Calculated properties

RPBE on rescaled r²SCAN geometries run on NiSi (Pnma), free-standing 0.5 nm thick (010) film, 3 atomic layers (remark: this method missed its lab check on elements' work functions) finished: work function = 4.50 eV
rev-vdW-DF2 run on SiH3_ads → SiH2_ads + H_ads on silicon-terminated Mo3Si(110) (remark: this method missed its lab check) finished: activation barrier from the adsorbed reactant = 0.10 eV
r²SCAN+rVV10 run on bare Ru(0001) surface, reaction AlCl3 → AlCl2* + Cl* at a full inhibitor layer of (dimethylamino)trimethylsilane (bound by SiMe3(NMe2) → SiC5H14N* + ½ H2; 1.9 per nm²), 1.57 nm² supercell (remark: not checked against measurements; the inhibitors move aside, over an unknown barrier) finished: reaction energy (from the separated reactants to the adsorbed products) = -2.21 eV
r²SCAN-D4//ωB97X-D3(BJ) run on the gas-phase ion-pair formation e⁻ + Co(CO)(NO)(NCMe) → Co(NO)(NCMe)⁻ + CO⁺ + e⁻, NCMe: acetonitrile (remark: not checked against measurements) finished: thermochemical threshold energy at 0 K = 14.49 eV
rev-vdW-DF2 run on Ni3Si2 (Cmcm) finished: formation energy = -0.50 eV per atom; vs expt.: Ni3Si2 (orthorhombic, Cmc21): formation enthalpy -224 kJ/mol, or -0.464 eV/atom (298 K)
ωB97M-V//ωB97X-D3(BJ) run on gas-phase dissociative ionization e⁻ + Ni(OH)(Me-amd) → Ni(Me-amd)⁺ + OH + 2 e⁻, Me-amd: N,N'-dimethylacetamidinato (remark: not checked against measurements) finished: thermochemical threshold energy at 0 K = 10.28 eV
DFT-r2SCAN run on amorphous InGaZnO_x (In/Ga/Zn molar ratio 5/1/6), Zn atom (bonded to 4 O; 3.33 Å from the defect) at an O vacancy (charge 0; the missing O was bonded to 3 In; nearest metals In at 1.3 Å, In at 2.2 Å, In at 3.0 Å, Zn at 3.3 Å and In at 3.3 Å) (remark: not checked against measurements; a learned potential made the glass; includes a lasting rearrangement of the glass; with the core hole its sign may differ) finished: initial-state Zn 1s binding-energy shift (relative to its element's mean in the defect-free film) = 0.17 eV, initial-state Zn 1s binding-energy shift (relative to the same atom without the defect) = 0.00 eV
r²SCAN+rVV10 run on MFM capacitor of tetragonal (P4mm) PbTiO3 (001) with its Ni-terminated NiAl(001) top and bottom electrodes shorted, 17 cation layers, TiO2-terminated, CsCl-type NiAl strained to match the film, abrupt interfaces, single domain (remark: the same calculation in HSE06 missed its lab check; carriers spilled into the film in r2SCAN+rVV10, so barriers and fields reflect a pinned band edge, not the interface) finished: electron barrier (interface that the polarization points away from) = 0.69 eV, electron barrier (interface that the polarization points toward) = -0.44 eV, hole barrier (interface that the polarization points away from) = 1.29 eV, hole barrier (interface that the polarization points toward) = 2.42 eV
r²SCAN+rVV10 run on EtOH adsorbed on TiN(111), with a full layer of O in the places of the next N, undissociated, 1.08 molecules/nm² (remark: an idealized termination) finished: deformation energy of the surface = 0.68 eV, deformation energy of the adsorbate = 0.05 eV, interaction energy of the deformed adsorbate and surface = -1.27 eV, nonlocal dispersion term of the adsorption energy = -0.24 eV
ωB97M-V//r²SCAN+rVV10 run on amorphous HfO2 with 6.7 OH/nm², reaction O-[C5H13O2Si]* + Hf(OtBu)4 → O-Hf(OtBu)3* + [C5H13O2Si]OtBu* (Hf(OtBu)4 = tetrakis(tert-butoxo)hafnium) at a full inhibitor layer of trimethoxy(propyl)silane (bound by Si(nPr)(OMe)3 + H* → SiC5H13O2* + CH4O; 2.5 per nm²), 1.19 nm² supercell (remark: not checked against measurements; a higher saddle may lie on the way; an unconfirmed saddle; crowded by its periodic images; one patch of a glass that a learned potential made) finished: activation barrier (from the adsorbed state) = 2.77 eV
DFT-r2SCAN run on β-N4Si3 (P63/m, no. 176), substitutional magnesium impurity at the silicon site paired with a nitrogen monovacancy, lowest-energy structure taken separately for each charge (remark: not checked against measurements) finished: transition level above valence band (+1/-1) = 0.67 eV, pressure coefficient of the transition level's height above the valence band (+1/-1) = -23 meV/GPa, pressure coefficient of the transition level's depth below the conduction band (+1/-1) = 37 meV/GPa
DFT-PBEsol run on wurtzite AlN with B on 4.17% of the cation sites, (0001) film at +3% biaxial strain, one quasi-random Al46B2N48 cell, lowest unconstrained path found for polarization reversal in 48 formula units (remark: not checked against measurements) finished: switching barrier = 72.3 meV per formula unit
RPBE on r²SCAN+rVV10 geometries run on a shorted capacitor of tetragonal (P4mm) KNbO3 (001) between Ni-ended NiAl(001) electrodes, 17 cation planes thick, ending in NbO2, CsCl-type NiAl strained to fit the film, abrupt single-domain model (remark: not checked against measurements; sensitive to the k-mesh; carriers spilled into the film in r2SCAN+rVV10, so barriers and fields reflect a pinned band edge, not the interface) finished: out-of-plane electric field in the film (negative if it opposes the polarization) = -1.1 MV/cm
DFT-r2SCAN run on amorphous In-Ga-Zn oxide (In:Ga:Zn = 1:3:2), O atom (bonded to 1 In, 1 Ga and 1 Zn at 1.85 to 2.14 Å), defect-free, quenched sample 1 (remark: such values missed their lab check; a learned potential made the glass) finished: quadrupole coupling C_Q of ¹⁷O = 4.74 MHz, field-gradient asymmetry η = 0.77
LAK on r²SCAN geometries run on amorphous InGaZnO_x (In/Ga/Zn molar ratio 1/2/1), O atom (bonded to 1 In, 1 Ga and 2 Zn; 3.08 Å from the defect) at interstitial H (charge -1; as H on metal; nearest metals Zn at 1.6 Å, In at 1.9 Å, Ga at 2.8 Å, In at 2.9 Å and In at 2.9 Å) (remark: such values missed their lab check; a learned potential made the glass; usually not the lowest form at this charge) finished: quadrupole coupling C_Q of ¹⁷O = -2.85 MHz
ωB97M(2) with measured sublimation enthalpies and rev-vdW-DF2's formation energy of the solid run on the reaction Ni(acac)2(g) + Si2H6(g) → NiSi2(s) + 2 CH3C(O)CHCCH2(g) + 2 H2(g) + 2 H2O(g), acac: acetylacetonate (remark: the same calculation in ωB97M-V missed its lab check) finished: reaction enthalpy at 298 K = 2.06 eV